DFT results

AuHgSr2 (Fm-3m), species: Cd Mg Pd Sr Zn by r2SCAN+rVV10 → energy given off on taking up solid Sr 0.18 eV per Sr atom, first-step mass gain due to Sr uptake 15.3 %, energy given off on taking up solid Zn 0.19 eV per Zn atom, first-step mass gain due to Zn uptake 11.4 %